| Compound | System | Theory | Remark | Distance from Zr to its nearest bonded O neighbour [Å] | Distance from Zr to its farthest bonded O neighbor [Å] | Zr–F bond length to the adsorbate [Å] |
|---|---|---|---|---|---|---|
| bare monoclinic ZrO2(-111) | surface Zr atom (bonded to 7 O, and to F of the adsorbate; 1.4 Å below the adsorbate-free surface's top heavy atom) beside reacted hexafluorobutadiene (split into C4F4 (on O and Zr) and 2 × F (on Zr)), coverage 0.75 per nm² | r2SCAN+rVV10 | other products may be lower | 1.97 | 2.38 | 2.46 |